First-principles data

DFT (r2SCAN) run on Ba3RuN3 in P63/m, (0001) surface, 5.5 Å film finished: surface energy γ = 0.53 J/m2
MS-B86bl run on PtAu3, (110) film, about 8 Å thick ({100} on the underlying cubic axes) finished: calculated bandgap energy = 0.00 eV
mBEEF run on Hf5NbB4 in P4/m finished: electronic DOS in a window of about ±0.4 eV centered on the Fermi energy = 0.691 states/eV per atom, alloy formation enthalpy from the P4/mbm parent compounds Nb3B2 and Hf3B2 = -11.69 meV per atom
RS-DDH run on GeSbF5 in P1, Sn substituting for Sb (site 2 of 2), 1 in 4 finished: calculated E_gap (HOMO-LUMO) = 2.932 eV, cell spin magnetic moment = 1 μ_B, maximum spin magnetic moment on a single atom = 0.527 μ_B
DFT (r2SCAN) run on AuCa2Pt in Amm2, (010) slab, 7.8 Å thick film finished: work function φ = 3.03 eV
BEEF-vdW run on Al2Ba2Zn in C2/m finished: electronic DOS in a window of about ±0.4 eV centered on the Fermi energy = 0.762 states/eV per atom
DFT (r2SCAN) run on Co5CuPt6, slab model of the (010) surface, approximately 11 Å in thickness, {110}-oriented in the parent tetragonal frame, iron in place of the outermost cobalt finished: calculated bandgap energy = 0.00 eV
DFT (r2SCAN) run on La6AuIn2 in P-62m finished: atomic volume = 32.4 A^3/atom
DFT (r2SCAN) run on GeI6Mn2 in P-31m, 2D sheet, number of layers: 2 (remark: not the ground state) finished: CBM depth below vacuum = 3.48 eV
mTASK run on AlCuSeTe in Cc, (010) slab, 8.2 Å thick film finished: ionization energy = 4.98 eV
r2SCAN+D3(BJ)-ATM run on Y3Cu2Al in P4/mmm finished: formation energy per atom = -0.31 eV/atom
DFT (r2SCAN) run on As8Cd4GeSn3 in I-4m2 finished: alloy formation enthalpy from the P-4m2 parent compounds CdGeAs2 and CdSnAs2 = 4.966 meV per atom
HSEsol run on Bi2Cs2La2S in I4/mmm finished: electronic DOS in a window of about ±0.4 eV centered on the Fermi energy = 0.315 states/eV per atom
hybrid DFT (HSE06) run on Pb4S3Se3Sn2 in P1, Ge on the Pb site (site 4 of 4), sublattice concentration 1/8 finished: calculated max. energy gap near EF = 0.426 eV, calculated E_gap (HOMO-LUMO) = 0.426 eV
OFR2 run on Sc3Cu4Sn2 in P31m, neutral Sc vacancy, 27-atom cell, from the pure elements (remark: doubtful: it includes the strain energy of another functional's geometry) finished: formation enthalpy = 2.52 eV
PET-MAD-S 1.6 (machine-learned potential) run on BGa3N2P2 in P3m1, neutral N vacancy defect (next to 4 Ga), 32 atoms per supercell, pure elements as reference finished: formation enthalpy = 2.70 eV
HSE06+D3(BJ) run on HfTe4Ti in P2/m, 2D sheet, 1L finished: calculated bandgap energy = 0.00 eV
vdW-DF3-opt1 run on P3S4Y8 in C2/m finished: electronic DOS in a window of about ±0.4 eV centered on the Fermi energy = 0.373 states/eV per atom
hybrid DFT (HSE06) run on SeZn in P4_2/mnm, P on the Se site, sublattice concentration 1/16 (remark: doubtful: the run may have ended in a false, metastable or unconverged electronic or spin state) finished: calculated max. energy gap near EF = 2.354 eV; vs lab value: undoped SeZn (sphalerite, F-43m): band gap 2.58 eV (at Γ)
WC run on Ca3Ga3Ni2 in P2_1/m, Hf on the Ca site (9-fold site), sublattice concentration 1/12 (remark: doubtful: it includes the strain energy of another functional's geometry) finished: substitution energy E_sub = 0.24 eV
DFT (r2SCAN) run on Hg5Te8Zn3 in P1, Cd on the Zn site (site 2 of 3), sublattice concentration 1/6 finished: a-axis length = 4.540 Å, unit-cell parameter b = 10.15 Å, c = 12.03 Å, average distance from the dopant site to its 4 nearest neighbors = 2.837 Å, relative change in mean atomic volume = 1.290 %
SCAN+rVV10 run on Mo2S3Se3V in Cm, 2D sheet, 1L finished: electronic DOS in a window of about ±0.2 eV centered on the Fermi energy = 0.411 states/eV per atom
DFT (PBEsol) run on CoFe2 in P-3m1, Ni on the Co site, sublattice concentration 1/9 finished: electronic DOS in a window of about ±0.4 eV centered on the Fermi energy = 0.887 states/eV per atom, spin polarization P close to the Fermi level = -34.74 %, cell spin magnetic moment = 60.6 μ_B, maximum spin magnetic moment on a single atom = 2.574 μ_B
PBEsol+DMFT run on Mn4CoAl5 in P4/mmm, (110) surface, 5.8 Å film finished: largest persistent d-electron local moment in the paramagnet = 3.319 μ_B, max. instantaneous d moment = 3.496 μ_B
DFT (PBEsol) run on Hf2O in Pnnm finished: Debye characteristic temperature from elastic data = 390.0 K
r2SCAN+SOC run on Sr2MgIn7 in P-4m2, neutral Ar interstitial, 30-atom cell finished: electronic DOS in a window of about ±0.4 eV centered on the Fermi energy = 0.253 states/eV per atom
vdW-DF3-opt1 run on CCdN2 in R-3m, Tl on the Cd site, sublattice concentration 1/8 finished: calculated max. energy gap near EF = 1.429 eV, calculated E_gap (HOMO-LUMO) = 0.000 eV
DFT (PBEsol) run on Cs3RbOBr2 in Immm (remark: doubtful) finished: reciprocal of the direction-averaged inverse hole effective mass = 0.904 m₀
evGW0@r2SCAN run on CN in Pnnm, Cl substituting for N, 1 in 16 finished: calculated max. energy gap near EF = 1.656 eV, calculated E_gap (HOMO-LUMO) = 1.656 eV
SevenNet-l3i5 (machine-learned potential) run on Cd3Mg2O8Zn3 in Pm, neutral O vacancy defect (site 2 of 8), 32 atoms per supercell, pure elements as reference finished: formation enthalpy = 3.35 eV
DFT (PBEsol) run on AsBGa2N2 in Imm2 (remark: doubtful) finished: reciprocal of the direction-averaged inverse hole effective mass = 0.234 m₀
HISS+SOC run on BaF6Ti in R-3m, (11-20) slab, 11.1 Å thick film finished: ionization energy = 11.56 eV